Task: estimate the transition-state theory on RPBE//r2SCAN+rVV10 result for the etch step (*N)2(*NH)SiF + HF(g) → (*N)2SiF2···*NH2 (HF adding across the Si-N back bond (to *NH); biaxially strained by +2%) on β-phase Si₃N₄ (0001) surface functionalized with NH₂ at 6.0 groups/nm² and NH at 6.0 groups/nm² (1.56 nm² cell) (remark: r2SCAN+rVV10 missed its lab check on barriers; a higher saddle may lie on the way).
Answer: log base 10 of the per-second reaction rate constant of the adsorbed species at 25 °C -14.4, log base 10 of the per-second reaction rate constant of the adsorbed species at 250 °C -2.9 and log base 10 of the per-second reaction rate constant of the adsorbed species at 600 °C 3.2